crystal; symmetry; system; theory; remark; result
N2H4* → 2 NH2* on Cl-precovered Mo(110) (5.3 Cl/nm²); -; periodic surface cell of 1.12 square nanometres; harmonic transition-state theory on r2SCAN+rVV10//rev-vdW-DF2; "the same calculation in rev-vdW-DF2 missed its lab check on clean surfaces' barriers; the layer rearranges into a higher form than its reference, and a lower one may exist; any barrier to entering the layer is left out"; base-10 logarithm of the reaction probability per incident gas molecule at 300 °C, if not blocked by the layer 0.0
bare anatase TiO2(101); -; ordered monolayer of the carboxylic acid C12H25NO2 (R-COOH → RCOO* + H*, R = 11-aminoundecyl, H* on a surface anion); r2SCAN+rVV10 on rev-vdW-DF2 geometries; "not checked against measurements; a small difference, which magnifies errors"; "ΔE_rxn per additional molecule for a coverage change from 2.58 to 3.45 nm⁻² (exothermic if negative) -2.3 eV; ΔE_rxn per additional molecule for a coverage change from 3.45 to 5.17 nm⁻² (exothermic if negative) -2.3 eV"
Ti2AlN; P63/mmc; Ag migration by the vacancy mechanism, on Al's site, paired with a vacancy of Al; optB86b-vdW on r2SCAN geometries; the same calculation in r2SCAN missed its lab check; Q at fixed vacancy concentration 0.76 eV
Al3Ti; I4/mmm; randomly placed Ti atoms on Al sites, D022 structure, 6.2 per 100 lattice sites, or 8% of the Al sites, begun with parallel moments; GGA-PBEsol; relaxed without spin; "average magnitude of the atomic magnetic moments 0.00 μB; highest absolute value of the atom-resolved magnetic moments mi 0.02 μB"
free pair of neutral lutetium and mercury atoms; -; lowest electronic state found, relative to the separated-atom limit; scalar-relativistic CCSD(T); not checked against measurements; "two-body interaction energy at 2.6 Å separation 0.058 eV; two-body interaction energy at 2.8 Å separation -0.210 eV"
hydroxylated α-cristobalite SiO2(101) (single silanols, 4.9 OH/nm²); -; "O atom (in C3H11AlNO3; bonded to H and O; accepting an H bond from O) of the adsorbed product of the step O-AlH2(NMe3)* + O3 → O-AlH(NMe3)(OOOH)* (earlier: AlH3(NMe3) binds at O-H and loses H as H2), at a coverage of 0.61/nm²"; r2SCAN on r2SCAN+rVV10 geometries; "the product may have lower forms; less sure, as electrons probably drifted into a level that the hole pulls down"; "Bader charge on core-ionised O, counting the hole's positive charge -0.42 e; extra electrons in the adsorbate's Bader volumes with the core hole relative to the ground state (overestimate of charge transfer) 0.10"
rocksalt MgO; -; Mg-site Ge, total spin moment of 0 μB in the +2 charge state and 1 μB in the +1 charge state; HSE; "one charge is never the lowest (negative U); from an extrapolated curve; such barriers missed their lab check, and real ones can be far lower"; "classical electron-capture energy barrier from the crossing of the configuration-coordinate curves, initial charge +2 0.00 eV; nonradiative electron capture barrier in the Marcus approximation, charge state +2 before capture 0.00 eV; non-radiative hole-capture barrier by Marcus theory, starting from charge state +1 0.82 eV"
cubic Al1 Ir1; Pm-3m, #221; one He atom captured by the Al monovacancy; PBEsol on rescaled r2SCAN geometries; "not checked against measurements; the real crystal is probably full of vacancies, unlike this ideal one"; "log10 of the vacancy concentration per host atom required to trap 50% of the He at 100 °C -55.7; log10 of the vacancy concentration per host atom required to trap 50% of the He at 400 °C -30.7; log10 of the vacancy concentration per host atom required to trap 50% of the He at 800 °C -19.1"
amorphous Ga-Zn oxide (Ga:Zn = 2:1); -; "O atom (neighbours Ga at 1.93 Å (which has 5 O), Zn at 1.97 Å (4 O), Ga at 1.98 Å (4 O), Zn at 2.08 Å (4 O); 2.44 Å from the defect) at interstitial H (charge -1; as H on metal; nearest metals Zn at 1.7 Å, Ga at 1.7 Å, Ga at 2.8 Å, Ga at 3.0 Å and Ga at 3.4 Å)"; r²SCAN; "such values missed their lab check; a learned potential made the glass; usually not the lowest form at this charge"; "oxygen-17 quadrupolar coupling C_Q 2.56 MHz; electric field gradient asymmetry parameter 0.57"
atomic H adsorbed on Ru(10-15) precovered with 5.9 Si per nm²; -; 1.35 nm² cell; optB88-vdW//rev-vdW-DF2; the same calculation in rev-vdW-DF2 missed its lab check on clean surfaces; "formation energy relative to H2(g) -0.55 eV; ΔE_ads relative to the clean surface (positive = weaker adsorption) 0.06 eV"
interstitial hydrogen in amorphous indium hafnium zinc oxide (In:Hf:Zn = 3:1:2); -; 145-atom cell, configuration 5; r2SCAN + transition-state theory; "a learned potential made the glass; not checked against measurements"; "H/D diffusivity ratio, DH/DD, at 100 °C 2.1; H/D diffusivity ratio, DH/DD, at 200 °C 1.8; H/D diffusivity ratio, DH/DD, at 300 °C 1.7; H/D diffusivity ratio, DH/DD, at 400 °C 1.6"
clean In2O3(111) slab with the bixbyite structure; -; reaction In(OiPr)* + iPrOH(g) → In(OiPr)2* + H* (on O) at a top In atom (originally bonded to 5 O), 1.78 nm² surface cell; RPBE//r2SCAN+rVV10; "not checked against measurements; a state may be metastable"; ligand uptake energy (negative = exothermic) 0.25 eV